DFT results

We ran r2SCAN on the B20 nickel monosilicide(110) surface (film thickness 9.5 Å) and found that its density of states within about 0.2 eV of the Fermi energy is 0.372 states/eV per atom.

We ran PBE+D3(BJ) on an atomically thin sheet of monoclinic niobium molybdenum rhenium sulfide NbMoReS6 [No. 8] (2-layer) and found that its directional harmonic mean hole mass ⟨1/mh*⟩⁻¹ is 1.229 m₀.